Calculated properties

oxygen vacancy in amorphous In–Sn–Zn–O (In:Sn:Zn = 3:1:2), site-averaged; HSE06 hybrid DFT (remark: a learned potential made the glass; probably too shallow; leaves out levels buried in the valence band, so may be too shallow; some of its traps are shallow in r2SCAN, and may ionise in a larger cell); E<sub>d</sub> − E<sub>C</sub> (filled KS defect level), q = 0 -0.88 eV
gas-phase protolysis Pt(CH3)2CpI + HI → Pt(CH3)CpI2 + CH4; PW6B95-D3(BJ)//ωB97X-D3(BJ) (remark: the same calculation in ωB97M-V missed its lab check on activation energies); TS enthalpy at 298 K relative to separated reactants (singlet pathway, step 1 of 2) 103.0 kJ mol⁻¹
single adatom of W on the Mo(110) substrate capped with one pseudomorphic Ru layer; transition-state theory on RPBE (remark: not checked against measurements; probably depends on the cell's size; the added element's arrangement is assumed; the prefactor is assumed, and may be tenfold off); site-exchange rate per path with a top-layer atom, 25 °C 330000 s⁻¹; site-exchange rate per path with a top-layer atom, 100 °C 1.2e+07 s⁻¹; site-exchange rate per path with a top-layer atom, 250 °C 7.9e+08 s⁻¹; site-exchange rate per path with a top-layer atom, 400 °C 8.5e+09 s⁻¹
first transition state in the aqueous cleavage of the Sn-O bond of Sn(CH3)2(OH)-OSn(OH)2CH3 (a cluster model of a tin-oxo resist) by H2O2 (keeping its O-O bond), 3 further explicit waters, etchant at 1 mol/L, a path on which the metal first binds the new group; at this point: Sn-O forms and H transfer; B3LYP-D4/C-PCM; length of the Sn–O bond to the leaving group 2.136 Å; magnitude of the imaginary vibrational frequency 606 cm⁻¹; interatomic distance r(Sn-O) for the developing bond 2.411 Å; bond angle between the attacking and departing groups 73 deg
sphalerite-type AlN with B and Gd occupying 12.5% and 12.5% of the cation sublattice, respectively, fully relaxed, single Al<sub>36</sub>B<sub>6</sub>Gd<sub>6</sub>N<sub>48</sub> SQS; HSE06 on r²SCAN+rVV10 geometries (remark: this method missed its lab check; 4f levels left out); calculated bandgap energy (counting any defect levels) 3.37 eV
copper thermal ALD on Cu(111), metal precursor [CuCl]3, second reactant HI, third reactant H<sub>2</sub>, doses: 10 Pa for 2 s then 100 Pa for 10 s then 100 Pa for 10 s, with 5 s purges; a mean-field microkinetic model on optB88-vdW//rev-vdW-DF2 (worse than guessing on published processes) (remark: this model missed its lab check; growth may be false or begin too cold, as the functionals may put it too far downhill); minimum ALD-window substrate temperature (50–400 °C scanned) 100 °C; maximum ALD window temperature in a 50–400 °C scan 400 °C
reaction cyclo[C(CH2CH3)CH2CH2CHCH]* → EtCpH* + H* on Al-terminated NiAl(100), EtCpH: 1-ethylcyclopentadiene; r²SCAN+rVV10//rev-vdW-DF2 (remark: the same calculation in rev-vdW-DF2 missed its lab check; the barrier may be too low, as DFT didn't follow the whole path); activation energy from the adsorbed reactant 0.93 eV
pristine (110) facet of rutile-type TiO<sub>2</sub>, surface O atom (bonded to Mo of the adsorbate; 2.1 Å above the adsorbate-free surface's top heavy atom) beside reacted MoF6 (split into F4MoO (with O from the slab, on O and Ti) and 2 × F (on Ti)), 0.87 nm⁻² coverage; r²SCAN+rVV10 (remark: other products may be lower); d(O–Mo_ads) 1.67 Å
H-covered Si(001)-2×1, band of the Ge-B stretch of BH2 bonded to two Ge (the lower in wavenumber of 2 such; one mode per cell) at the reacting site after the step BH3(g) + H* → BH2* + H2(g) (at a surface Ge atom next to Ge), 2.4 nm² cell; rev-vdW-DF2 (remark: the product may have lower forms); average length of the bonds undergoing the stretching vibration 2.206 Å
germanium dangling bond with two Ge neighbors and one O neighbor, near the interface between Ge(001) and Al<sub>2</sub>O<sub>3</sub>, 0.9 Å into the Ge from interface 1, the upper (001) face of Ge against Al2O3, total charge 0, reaction: Ge• + HCl → Ge-Cl + H; r2SCAN meta-GGA (remark: one path at one site in one model; the released atom ends up bonded, not free; not checked against measurements); energy change from the isolated neutral dangling bond and gaseous HCl to the initial state 0.44 eV; relative energy of the transition state (zero: separated neutral dangling bond and HCl gas molecule) 0.68 eV
the reaction NiO(tmeda)* → NiO* + tmeda* on Ni(111), tmeda: tetramethylethylenediamine; RPBE//rev-vdW-DF2 (remark: the saddle has no imaginary mode on a rigid slab; DFT didn't follow the whole path); activation energy from the adsorbed reactant 1.78 eV
amorphous oxide with a metal composition of In:Ga:Zn = 3:2:1, O atom (bonded to 1 In and 2 Ga; 2.73 Å from the defect) at an O vacancy (charge +2; the missing O was bonded to 2 In, 1 Ga and 1 Zn; nearest metals In at 2.5 Å, Zn at 2.5 Å, In at 2.6 Å, Ga at 3.1 Å and Ga at 3.1 Å); LAK on r²SCAN geometries (remark: such values missed their lab check; a learned potential made the glass); C_Q(¹⁷O) 3.79 MHz
amorphous oxide with a metal composition of In:Ga:Zn = 1:2:1, O atom (bonded to 1 In, 2 Ga and 1 Zn; 3.89 Å from the defect) at an O vacancy (charge +2; the missing O was bonded to 2 Ga and 2 Zn; nearest metals Ga at 2.1 Å, Zn at 2.2 Å, Zn at 2.5 Å, Ga at 2.6 Å and Ga at 3.4 Å); r2SCAN meta-GGA (remark: such values missed their lab check; a learned potential made the glass); C_Q(¹⁷O) -2.32 MHz; quadrupolar asymmetry parameter η<sub>Q</sub> 0.19
aqueous [Bi(C5H7O2)(OH)(H2O)2]⁺, roughly square pyramidal, singlet, ligand bound by 2 carbonyl O; ligand, in any protonation state: acetylacetonate; B3LYP-D4/C-PCM with no outer waters; shortest bond length from Bi to the ligand's carbonyl O 2.268 Å; longest bond length from Bi to the ligand's carbonyl O 2.275 Å; bond length R(Bi–OH) 2.125 Å; length of the shortest Bi–OH₂ bond 2.560 Å; max. bismuth–water bond length r(Bi–O<sub>w</sub>) 2.590 Å
Y<sub>2</sub>O<sub>3</sub> (bulk) (Ia-3), etch reaction 1/2 Y2O3(s) + 3 CF3COOH(g) → Y(CF3COO)3(g) + 1.5 H2O(g); r²SCAN+rVV10; overall reaction energy, normalized per atom removed 0.43 eV
Ge monovacancy near the interface between HfO<sub>2</sub> and Ge(001), upper Ge(001)/HfO<sub>2</sub> interface 1, 4.7 Å into the Ge, site with 4 Ge bonding partners, E<sub>F</sub> at the VBM of Ge, against Ge; HSE06 hybrid DFT (remark: one site in one model; not checked against measurements); formation energy for a defect charge of +2 3.56 eV; formation energy for a defect charge of +1 3.22 eV; formation energy for a defect charge of 0 2.96 eV; formation energy for a defect charge of -3 3.97 eV
wurtzite GaN, pair made of Ge at the Ga position and the N vacancy, charge +1, spin 1/2, about C3v symmetry, nucleus: Ga with 3 N at 1.94 Å, 3.19 Å from the atom with the most spin, mean of 3 alike; DD-PBE0 on HSE06 geometries; nuclear quadrupole coupling constant (NQCC) of gallium-69 45.0 MHz; net spin within the atom's Voronoi cell 0.088 electrons
near-interface oxygen vacancy in a-La<sub>2</sub>O<sub>3</sub>/a-HfO<sub>2</sub>, 5.8 Å deep in the a-La<sub>2</sub>O<sub>3</sub> layer measured from interface 2, bonded to 4 La; TASK (remark: one site in one model; includes a wider rearrangement of the stack; not converged with the cell's size; a lower structure may be missing; the same calculation in HSE06 missed its lab check); disproportionation energy U_eff for 2 D^q → D^(q+1) + D^(q−1), q = +1 0.88 eV
AlSb (F-43m) with 6.25% of the Sb atoms replaced by Ge (1.1×10²¹ cm⁻³), non-SOC calculation, ordered array of charge-neutral dopants, undoped r2SCAN+rVV10 cell parameters; r2SCAN meta-GGA (remark: not checked against measurements); shift of the valence band maximum on doping, referenced to the host atomic cores 0.130 eV; unfolded weight at the valence band edge E<sub>v</sub> 99 %; proportion of the VBM wavefunction residing on Ge 6.1 %; host-core-aligned shift of the conduction band minimum (CBM) with doping 0.085 eV; conduction-band-edge spectral weight after doping 100 %; Ge character of the CBM 1.5 %
Ti<sub>2</sub>AlC (P6<sub>3</sub>/mmc), Fe diffusion via vacancies, substitutional on the Al site, paired with V_Al; RPBE on r²SCAN geometries (remark: not checked against measurements); solute–vacancy binding energy (positive = attractive) 0.12 eV
amorphous SiO<sub>2</sub> with an orthorhombic Hf<sub>0.5</sub>Zr<sub>0.5</sub>O<sub>2</sub>(100) overlayer, O vacancy with added 2 F (charge +1; spin moment 1 μB; at the interface; nearest its centre are F at 1.0 Å, Hf at 1.5 Å and F at 1.6 Å) in a stack; PBEsol on HSE06 geometries (remark: atoms' shifts narrowly missed their lab check; one small model of the interface; the alloy is an ordered stand-in); initial-state contribution to the defect-induced O 1s binding-energy shift of an atom 3.5 Å from the defect's center -0.12 eV; initial-state contribution to the defect-induced O 1s binding-energy shift of an atom 3.6 Å from the defect's center 0.19 eV; initial-state contribution to the defect-induced O 1s binding-energy shift of an atom 3.8 Å from the defect's center 0.40 eV; initial-state O 1s BE shift due to the defect for the atom with the lower of 2 distinct values 3.9 Å from its center -0.02 eV; initial-state ΔBE(O 1s) due to the defect (single atom, higher ΔBE of 2 site types 3.9 Å from defect center) 0.27 eV; initial-state contribution to the defect-induced O 1s binding-energy shift of an atom 4.2 Å from the defect's center 0.10 eV
amorphous Ga-Zn-O with Ga:Zn = 5:1, O atom (bonded to 3 Ga; 3.43 Å from the defect) at an O vacancy with one H 2.9 Å away (charge -1; as H on metal; the missing O was bonded to 3 Ga; the metals nearest to the vacant site are Ga at 1.6 Å, Ga at 1.6 Å, Ga at 2.1 Å, Ga at 3.4 Å and Ga at 3.4 Å); LAK on r²SCAN geometries (remark: such values missed their lab check; a learned potential made the glass; metals trap two of the electrons); C_Q(¹⁷O) 5.64 MHz
Si2CN4 (Aea2), interstitial Mo; r²SCAN with HSE06 band edges (remark: a lower state may be missing; a charge may not be stable; the carriers may be the host's own); lowest stable charge state q -4 e
bilayer of ZrSSe (S-Zr-Se from the bottom) on ZrSSe (Se-Zr-S from the bottom) in AcB AcB stacking, atomic planes listed from the bottom, A/B/C for anions and a/b/c for cations; HSE06 on r²SCAN+rVV10 geometries (remark: not checked against measurements); calculated bandgap energy 1.40 eV
molybdenite (MoS<sub>2</sub>) (P6<sub>3</sub>/mmc), C at the S position, overall spin moment 0 μB when the defect charge is 0, 1 μB when it is -1; HISS + one-dimensional multiphonon theory with HSE06 coupling (remark: other routes probably dominate; such values missed their lab check badly, and real capture can be far faster); hole capture cross section by direct multiphonon emission at 300 K for the defect in charge state -1 7.1e-17 cm²
dissociation of adsorbed CH<sub>3</sub>CH<sub>2</sub>OH into adsorbed CH<sub>3</sub>CHOH and H on CH<sub>2</sub>CHCH<sub>2</sub>-precovered Ru(0001) (2.9 CH<sub>2</sub>CHCH<sub>2</sub> per nm²), supercell area of 1.02 nm²; rev-vdW-DF2 (remark: this method missed its lab check on clean surfaces' barriers; it binds differently on the clean surface); TS energy shift, covered minus clean surface, gas-referenced 0.44 eV
amorphous In-Ga-Zn oxide (In:Ga:Zn = 4:1:1), O atom (bonded to 3 In and 1 Zn; 3.45 Å from the defect) at two interstitial H from a split H2 (charge 0; as one H on metal and a hydroxyl; the metals nearest to either H are In at 1.8 Å, In at 2.6 Å, In at 2.6 Å, In at 2.6 Å and In at 2.7 Å); HSE06 on r²SCAN geometries (remark: such values missed their lab check; a learned potential made the glass); C_Q(¹⁷O) -3.73 MHz
monoclinic HfO2 (P21/c), C on O's site next to Ta on Hf's site, charge 0, spin 1/2, on the O site with 4 Hf at a mean 2.20 Å, about C1 symmetry, nucleus: Ta with 6 O at 1.96 to 2.26 Å and 1 C at 2.03 Å, part of the defect, 2.03 Å from the atom with the most spin; r²SCAN on HSE06 geometries (remark: transition-metal guests' couplings missed their lab check; this charge is never the stable one; the isotropic part lacks core polarization; in a test radical the isotropic part was over 25% off the all-electron value); A<sub>dip</sub>(¹⁸¹Ta) (A∥ = A<sub>iso</sub> + 2A_dip) 3.45 MHz
β-Si<sub>3</sub>N<sub>4</sub>(0001) with NH<sub>2</sub> at 6.0 × 10¹⁴ cm⁻² and NH at 6.0 × 10¹⁴ cm⁻², reaction N-SiH2(NHtBu)* + H → N-SiH2* + tBuNH2 (ligand's removal by a hydrogen atom; following N-H* + SiH2(NHtBu)2 → N-SiH2(NHtBu)* + tBuNH2; the grafted Si is bonded to one NH of the surface), cell area 1.50 nm²; HSE06-D3(BJ)//r²SCAN+rVV10 with a CCSD(T) cluster correction (remark: not checked against measurements; the saddle covers only part of the step); activation energy from the adsorbed state 0.53 eV; saddle-point energy relative to the reactant asymptote 0.57 eV; backward activation energy from the adsorbed product complex 0.18 eV
wurtzite AlN (P63mc), B on Al's site next to Zr on Al's site, charge -1, spin 1, about Cs symmetry, nucleus: Al with 4 N at 1.90 to 1.91 Å, 2.97 Å from the atom with the most spin, mean of 2 alike; HSE06 hybrid DFT (remark: sensitive to the k-mesh; the isotropic part lacks core polarization); principal ²⁷Al hyperfine coupling of smallest magnitude 5.99 MHz; intermediate-magnitude principal component of A(²⁷Al) 6.24 MHz; largest-magnitude principal value of the ²⁷Al hyperfine tensor 17.1 MHz
gaseous Nb(tBu)Cl4, name: (tert-butyl)tetrachloroniobium; binary-encounter-Bethe (BEB) theory on Hartree-Fock orbitals with an ωB97M-V threshold (remark: not checked against measurements); maximum total electron ionization cross section σ<sub>max</sub> 25.9 Å²; incident electron energy at maximum ionization cross section 74 eV
short-circuited Rh/PbTiO<sub>3</sub>/Rh heterostructure (tetragonal P4mm film, all layers (001)-oriented), 16 cation planes thick, ending in TiO2 below and PbO above, fcc Rh strained to fit the film, abrupt single-domain model, polarized away from the top interface, planes counted from the interface that the polarization points away from; r²SCAN+rVV10 (remark: not checked against measurements); mean QTAIM charge of the cations in cation plane 1 1.36 e; mean QTAIM charge of the cations in cation plane 2 2.30 e; mean QTAIM charge of the cations in cation plane 3 1.43 e; mean QTAIM charge of the cations in cation plane 4 2.31 e; mean QTAIM charge of the cations in cation plane 5 1.44 e; mean QTAIM charge of the cations in cation plane 6 2.31 e